perovskite CaTiO3 with 2 Al substituting for Ti and 1 O vacancy per 8 formula units, lowest arrangement found, stress-free, space group P1, pseudocubic axes a ≤ b ≤ c by PBEsol on r2SCAN+rVV10 geometries (remark: not checked against measurements) => avg. Al Born effective charge (BEC, aa component) 3.98 e, mean Born charge of aluminum in the b direction 4.02 e, average dynamical effective charge of aluminum in the c direction 2.09 e, avg. O Born effective charge (BEC, aa component) -2.84 e, mean Born charge of oxygen in the b direction -2.85 e, average dynamical effective charge of oxygen in the c direction -2.87 e
rutile TiO2 supercell (16 formula units) containing 1 oxygen vacancy and 2 Al substituting for Ti, lowest arrangement found, (101) film at -2% biaxial strain, space group P1, the ideal rutile cell's axes by PBEsol on r2SCAN+rVV10 geometries (remark: not checked against measurements; the rutile cell can't hold a distortion that may lower it; for one orientation of the dopants) => avg. Al Born effective charge (BEC, aa component) 3.93 e, mean Born charge of aluminum in the b direction 3.90 e, average dynamical effective charge of aluminum in the c direction 3.44 e, avg. Ti Born effective charge (BEC, aa component) 5.65 e, mean Born charge of titanium in the b direction 5.58 e, average dynamical effective charge of titanium in the c direction 7.08 e